{"compound": "rhombohedral Sc₂Te₃ (scandium sesquitelluride)", "space_group": "R3̄", "system": "(112̄0) surface plane, 14.1 Å slab", "method": "HSEsol", "EA [eV]": 4.8}
{"compound": "trigonal Al₂InPSb₂", "space_group": "P3m1", "system": "(112̄0) surface plane, 6.4 Å slab", "method": "HISS", "remark": "doubtful: this k-mesh is coarse for a metal", "EA [eV]": 4.6}
{"compound": "MnPt2Se6", "system": "sheet", "method": "mBEEF", "EA [eV]": 5.0}
{"compound": "monoclinic Mg₂N₂Zn", "space_group": "C2/m", "system": "(100) surface plane, 18.5 Å slab", "method": "r2SCAN", "EA [eV]": 3.4}
{"compound": "tetragonal AgAlCd₂Se₄", "space_group": "I4̄2m", "system": "(100) surface plane, 6.0 Å slab", "method": "r2SCAN", "EA [eV]": 4.4}
{"compound": "rhombohedral LuNaSe₂", "space_group": "R3̄m", "system": "(112̄0) surface plane, 10.0 Å slab", "method": "LDA", "EA [eV]": 3.3}
{"compound": "tetragonal As₂In₅PSb₂", "space_group": "I4̄m2", "system": "(100) surface plane, 4.4 Å slab", "method": "LDA", "EA [eV]": 4.0}
{"compound": "rhombohedral As₂HfMg", "space_group": "R3m", "system": "(112̄0) surface plane, 7.6 Å slab", "method": "r²SCAN+SOC", "EA [eV]": 4.2}
{"compound": "Al2Ge2O7", "space_group": "C2/c", "system": "(001) surface, 13.7 Å film", "method": "HSE06@PBE", "EA [eV]": 3.8}
{"compound": "rhombohedral HfS₂ (hafnium(IV) sulfide)", "space_group": "R3̄m", "system": "2D form, number of layers: 4", "method": "rVV10", "EA [eV]": 5.4}
{"compound": "orthorhombic Hg₂SeTe", "space_group": "Pmn2₁", "system": "(100) surface plane, 4.5 Å slab", "method": "LAK", "EA [eV]": 3.9}
{"compound": "monoclinic Bi₃PS₃", "space_group": "P2₁/m", "system": "(010) surface plane, 4.1 Å slab", "method": "LDA", "EA [eV]": 4.3}
{"compound": "K3LaBr6", "space_group": "R-3", "system": "(11-20) surface, 8.2 Å film", "method": "r2SCAN", "EA [eV]": 2.2}
{"compound": "tetragonal GeO₄Si", "space_group": "P4̄2₁m", "system": "(001) surface plane, 5.6 Å slab", "method": "r²SCAN+D3(BJ)", "EA [eV]": 4.7}
{"compound": "Hf2Zr3S7Se3", "space_group": "Cm", "system": "sheet, 2 layers", "method": "rVV10", "EA [eV]": 5.3}
{"compound": "MgCdS2", "space_group": "Pna21", "system": "(010) surface, 12.2 Å film", "method": "WC", "EA [eV]": 3.9}
{"compound": "KBiS2", "space_group": "P-3m1", "system": "(10-10) surface, 7.0 Å film", "method": "PBEsol", "EA [eV]": 3.5}
{"compound": "tetragonal AgCl (silver monochloride)", "space_group": "P4₂/mnm", "system": "(100) surface plane, 14.1 Å slab", "method": "mTASK", "EA [eV]": 3.3, "lab value": "AgCl (Fm-3m): electron affinity 3 eV"}
{"compound": "monoclinic AlInTe₃", "space_group": "P2₁/c", "system": "(010) surface plane, 16.2 Å slab", "method": "r²SCAN+rVV10", "EA [eV]": 4.7}
{"compound": "rhombohedral AuNSr₂", "space_group": "R3̄m", "system": "(112̄0) surface plane, 5.7 Å slab", "method": "HISS", "EA [eV]": 2.6}
{"compound": "KInSbH", "space_group": "R3m", "system": "(11-20) surface, 9.1 Å film", "method": "r²SCAN+D3(BJ)", "EA [eV]": 2.7}
{"compound": "tetragonal OSeZn₂", "space_group": "I4̄2d", "system": "(110) surface plane, 5.4 Å slab", "method": "r2SCAN", "EA [eV]": 4.0}
{"compound": "GdVO₄ (gadolinium orthovanadate)", "system": "(100)-cut slab, ca. 7 Å thick", "method": "PBEsol", "EA [eV]": 4.2}
{"compound": "tetragonal HgTe₂Zn", "space_group": "I4̄2d", "system": "(110) surface plane, 8.9 Å slab", "method": "r2SCAN", "EA [eV]": 3.8}